First-principles data

DFT-r2SCAN predicts that magnesium iridium aluminum silicide (Mg3IrAl3Si2) (P-62m) has an average Mg Bader charge of 1.62 e, an average Ir Bader charge of -4.48 e, an average Al Bader charge of 1.69 e and an average Si Bader charge of -2.71 e.